DFT results

Formula & Space group & Case & Method & Result \\
\hline
CsNaPH(11-20) slab & P3m1, #156 & thickness t = 20.3 Å & DFT-r2SCAN & electron affinity 1.74 eV \\
Ir5Pt & P4/mmm, #123 & - & DFT-PBEsol & volume 14.2 Å³/atom \\
InGa5P2As4 & Cm & - & DFT-HSE06 & calculated widest gap near the Fermi level 1.391 eV; calculated gap between filled and empty levels 1.391 eV \\
Ge2STe(100) slab & P2_1/m, #11 & thickness t = 17.3 Å & TASK & electron affinity 3.12 eV \\